Simulation summary

PBEsol predicts that BaCaCl4 in C2/c has a PBEsol temperature derivative of pressure at constant volume and 300 K of 1.67 MPa/K.